Fe14CoCd (Cmmm); PET-OMat-S (machine-learned potential); formation energy: 0.10 eV/atom
AgNi2Sn4 (R-3m); MS1 (remark: doubtful: it includes the strain energy of another functional's geometry); formation energy: -0.22 eV/atom
Cu2HgSnS4 (I-42m); rev-vdW-DF2 (remark: doubtful: it includes the strain energy of another functional's geometry); formation energy: -0.38 eV/atom
Pt5Al6 (Immm); BEEF-vdW; formation energy: -0.89 eV/atom
NaTbS2 (R-3m); MACE-MPA-0 (machine-learned potential); formation energy: -1.86 eV/atom
Rh5Pt (Cmmm); AM05 (remark: doubtful: it includes the strain energy of another functional's geometry); formation energy: -0.01 eV/atom
Sr2CoCuP2 (P-6m2); PBEsol; formation energy: -0.77 eV/atom
BiGa2AlN4 (Aem2); optB88-vdW (remark: doubtful: it includes the strain energy of another functional's geometry); formation energy: -0.44 eV/atom
BaSrScNbO6 (R3); MACE-MPA-0 (machine-learned potential); formation energy: -3.22 eV/atom
Li8Ge (I4/mmm); HSE06 (remark: doubtful: it includes the strain energy of another functional's geometry); formation energy: -0.14 eV/atom
Co4ZnGa3 (P4/mmm); PET-OMat-S (machine-learned potential); formation energy: -0.22 eV/atom
Te4As3PS2 (Cm); LDA (remark: doubtful: the reference from which the result counts may be unsound); formation energy: -0.09 eV/atom
Zr2CrWN4 (C2/m); SevenNet-l3i5 (machine-learned potential); formation energy: -0.85 eV/atom
Sr3Ga2S6 (I4/mmm); PBEsol; formation energy: -1.39 eV/atom
C12H16Cl2AgN4O2 (P-1); HSE06+D3(BJ) (remark: doubtful: a missing or small moment may come from starting with too little spin, or none); formation energy: -0.17 eV/atom
CaPt3Si2 (P6/mmm); RPA@r²SCAN; formation energy: -0.80 eV/atom
Sr2CdZnO2Te2 (P3m1); PBEsol; formation energy: -1.58 eV/atom
Pd2Ge3 (P63/mmc); optB88-vdW (remark: doubtful: it includes the strain energy of another functional's geometry); formation energy: -0.24 eV/atom
Nb2WS2Se4 (P3m1); PET-MAD-S 1.6 (machine-learned potential) (remark: doubtful: it includes the strain energy of another functional's geometry); formation energy: -0.91 eV/atom
RbCuAg2Se2 (C2/m); r2SCAN; formation energy: -0.51 eV/atom
NaBi2TaO6 (R3), R3 order with 46% unlike pairs; MACE-MPA-0 (machine-learned potential); formation energy: -2.04 eV/atom
HfCo2NiSi5 (P3m1); MS2 (remark: doubtful: it includes the strain energy of another functional's geometry); formation energy: -0.33 eV/atom
Y2Pb (P4/nmm); PBEsol; formation energy: -0.52 eV/atom
Pb7Bi3O2 (I4/mmm); PBEsol; formation energy: -0.28 eV/atom
HfAgZn2 (Fm-3m); HSE06 (remark: doubtful: it includes the strain energy of another functional's geometry); formation energy: -0.04 eV/atom
Cs3RbK2Sb2 (P3m1); r2SCAN; formation energy: -0.55 eV/atom
In2Cu2BiSb (P-4m2); optB88-vdW (remark: doubtful: it includes the strain energy of another functional's geometry); formation energy: 0.08 eV/atom
Ti4GaC2Se (P-6m2); RPA@r²SCAN; formation energy: -0.96 eV/atom
ScBiIn2O6 (P-6m2); SevenNet-l3i5 (machine-learned potential); formation energy: -1.87 eV/atom
SrPb2Se3 (Immm); r2SCAN; formation energy: -1.24 eV/atom
NbFeIr2 (P4/mmm); LDA; formation energy: -0.47 eV/atom
CuAlS2 (R-3m); PBEsol; formation energy: -0.73 eV/atom